Computed values

Crystal  Space group  Theory  Formation energy [eV per atom]
Cl14Co7O12Si6  P3  r2SCAN+U+rVV10  -1.97
MgN3Zr2  Immm  DFT-r2SCAN  -1.73